According to PBE, Hf3Ti4N7 (R-3m) (under biaxial strain of +1.6% in the (0001) plane) has a calculated energy band gap of 0.0 eV.